* hydroxylated monoclinic HfO₂ (001) facet with 7.6 μ-OH groups per nm², C atom (bonded to 2 O and C) of intact adsorbed acetic acid, at a coverage of 0.95/nm²: r2SCAN ΔSCF on r2SCAN+rVV10 geometries (remark: not checked against measurements; at best metastable, as a reacted form is lower) C 1s chemical shift in the initial-state approximation, referenced to carbon bonded to 2 O and one C in the free AcOH molecule 1.14 eV
* (101) face of α-cristobalite (SiO₂) bearing 4.9 single silanols (≡Si–OH) per square nanometre, reaction O-Sn(iPr)(NMe2)2* + NH3 → O-Sn(iPr)(NH2)(NMe2)* + HNMe2 (co-reactant's ligand exchange; following O-H* + Sn(iPr)(NMe2)3 → O-Sn(iPr)(NMe2)2* + HNMe2; the grafted Sn is bonded to one O of the surface), simulation cell of area 1.63 nm²: r2SCAN+rVV10 (remark: the saddle covers only part of the step) ZPE correction to the activation energy relative to the adsorbed state -0.04 eV, zero-point energy correction to the transition-state energy relative to the separated reactants 0.06 eV